Compound & Case & Method & Remark & Result \\
\hline
five-coordinate site of GaF$_3$(01$\bar{1}$2) & ligand transfer F* + SiCl4 → Cl* + SiFCl3, which hands Cl to a top Ga atom (originally bonded to 5 F; already with 1 Cl in place of as many F), 2.01 nm² cell & RPBE//r2SCAN+rVV10 & not checked against measurements; other bonds change too; the ligand ends on another atom & ΔE$_r$ from isolated reactants to desorbed products -0.87 eV; E$_{des}$ of the gaseous product -1.18 eV \\
reaction Si3H8* → SiH3SiHSiH3* + H* on Si-terminated tetragonal MoSi2(112) precovered with 3.6 (Cp) per nm² & 1.65 nm² cell & r2SCAN+rVV10//rev-vdW-DF2 & not checked against measurements; the layer rearranges into a higher form than its reference, and a lower one may exist; the search may have missed a lower arrangement of the layer & reaction energy with each species adsorbed separately 0.25 eV \\